Calculated properties

Q: What does AM05 give for RuTi₃ [#225]?
A: The net moment is 0.0 μB per atom.